First-principles data

SiOCH, modeled as methylated amorphous SiO2 with 2.8 Si-CH3 and 1.4 OH per nm², trihydrido(trimethylamine)aluminium adsorbed on a full inhibitor layer of (dimethylamino)trimethylsilane (bound by SiMe3(NMe2) + H* → SiC3H9* + C2H7N; 0.7 per nm²), 1.45 nm² supercell, gas pressure 10 Pa; transition-state theory on rev-vdW-DF2//r²SCAN+rVV10 (remark: not checked against measurements; one patch of a glass that a learned potential made; the slab may have a lower form; with estimated vibrations); log10 of the equilibrium fractional coverage by the intact molecule, ignoring reactions (250 °C) -8.3